Simulation summary

## Pt6CuZn3 in P21/m
r2SCAN results
electrons per atom (filled shells, Pt 5d): 9.2
band centre from the Fermi level (filled shells, Pt 5d): -3.15 eV
electrons per atom (filled shells, Cu 3d): 9.7
band centre from the Fermi level (filled shells, Cu 3d): -2.36 eV
electrons per atom (filled shells, Zn 3d): 10
band centre from the Fermi level (filled shells, Zn 3d): -7.22 eV

## FrV2Br6 in No. 12
r²SCAN+U+rVV10 results
site moments (V): 2.26 μB

## Ba2SrV2O8 in No. 166
r2SCAN results
shear modulus: 33.9 GPa
Young's modulus: 89.4 GPa
Poisson ratio: 0.32
density: 4.91 g/cm³
hydrostatic bulk modulus: 79.8 GPa
universal anisotropy index: 0.23

## C14H16O2 in No. 2
r²SCAN+rVV10 results
nearest neighbours (C–H): 1.08 Å
nearest neighbours (C–O): 1.22 Å
nearest neighbours (C–C): 1.34 Å

## Cr2IrN in No. 160
r2SCAN results
field gradient Vzz (N): -0.29 ×10²¹ V/m²
field gradient's asymmetry (N): 0.99
quadrupole coupling size (N): 0.141 MHz
highest NQR line (N): 0.141 MHz

## ScFe4B in P6/mmm
r2SCAN results
volume: 12.3 Å³/atom

## Y4ScMg in No. 123
r2SCAN results
nearest neighbours (Y–Mg): 3.33 Å
nearest neighbours (Y–Sc): 3.44 Å

## PdPt14Sn in Amm2
r2SCAN results
volume: 15.5 Å³/atom

## K2YPuO4 in No. 10
r²SCAN shifted to the HSE06 gap results
refractive index at 589 nm (nearly perpendicular to the ab plane): 1.85
refractive index at 589 nm (at 6° from a): 2.00
refractive index at 589 nm (along b): 2.07

## SrPuGeO5 in No. 15
r2SCAN results
hole mass (along c): 1.6 m_e

## CsCu4S3 in No. 123
r2SCAN results
unscreened plasma energy of free electrons: 2.01 eV
least unscreened plasma energy over polarisations: 0.56 eV
lowest plasmon: 14.15 eV
sunlight absorbed by an opaque piece: 77 %
daylight through a 10 nm film: 73 %
width of hyperbolic range: 0.34 eV

## KTl2YCl6 in No. 14
r²SCAN+rVV10 results
formation energy: -2.05 eV/atom

## Ta2TeS3 in No. 44
r²SCAN+rVV10 results
reflectance (450 nm): 29 %
reflectance (550 nm): 28 %
reflectance (633 nm): 22 %
reflectance (650 nm): 21 %

## Sr4Al6O12Te sodalite
r²SCAN shifted to the HSE06 gap results
onset of direct absorption at 10 per μm: 4.72 eV
direct absorption at 589 nm: 0.00 per μm
efficiency of an ideal solar cell 0.5 μm thick by direct absorption: 0.3 %

## AgZnPO4 in No. 82
r2SCAN results
elastic constant (C16): 0.1 GPa

## Mg12RhCu6 in No. 204
r2SCAN results
mean Bader charge (Mg): 1.44 e
mean Bader charge (Rh): -5.87 e
mean Bader charge (Cu): -1.90 e

## Ca2GaSn2 in No. 12
r2SCAN results
resistivity times mean free path along worst axis: 40.1 ×10⁻¹⁶ Ω m²

## Li2SrBe4O6 in No. 130
r2SCAN results
electron effective mass: 1.70 m_e

## Ba2EuNpO6 in P-1
r²SCAN+U results
magnetic moment: 0.05 μB/atom

## C2H8N8O6Sr in No. 15
r²SCAN+rVV10 results
elastic constant (C46): -2.2 GPa

## CaSn2Se3 in No. 71
r²SCAN+rVV10 results
formation energy: -1.04 eV/atom

## HfTi2C in No. 65
r2SCAN results
nearest neighbours (Ti–C): 2.09 Å
nearest neighbours (Hf–C): 2.31 Å

## AgCuP2S6 in No. 15
HSE06 results
theoretical band gap: 2.66 eV

## Mg2Pd3Sn3 in No. 193
r2SCAN results
states at the Fermi level: 0.36 per eV per atom

## FeC2O4·2H2O in No. 15
r²SCAN+U+rVV10 results
shear modulus: 16.3 GPa
Young's modulus: 42.2 GPa
Poisson ratio: 0.29
density: 2.52 g/cm³
hydrostatic bulk modulus: 20.8 GPa
universal anisotropy index: 5.9

## Sc8AsTe4Se3 in No. 166
r2SCAN results
absorption of a small sphere in water (400 to 700 nm): 18 μm²/μm³
absorption of a small sphere in water (700 to 1350 nm): 13 μm²/μm³

## FeCo3N in Pm-3m
r2SCAN results
elastic constant (C11): 427 GPa
elastic constant (C12): 139 GPa
elastic constant (C44): 96.8 GPa

## Y2Ag2US6 in C2/m
r2SCAN results
energy above hull: 18 meV/atom
cohesive energy: 5.00 eV/atom
density: 4.95 g/cm³
formation energy with spin-orbit coupling: -1.616 eV/atom

## antiperovskite Li3HSe
r2SCAN results
electron effective mass: 0.42 m_e

## Nb2Fe3Ni in No. 166
r2SCAN results
formation energy: -0.07 eV/atom

## Ag4Au2Ga in No. 2
r2SCAN results
states at Fermi level with spin-orbit coupling: 0.29 per eV per atom

## SrMgIn2 in Cmcm
r2SCAN results
interband ε2 (0.5 eV): 45
interband ε2 (0.75 eV): 35
interband ε2 (1 eV): 38
interband ε2 (1.25 eV): 34
interband ε2 (1.5 eV): 25
interband ε2 (2 eV): 20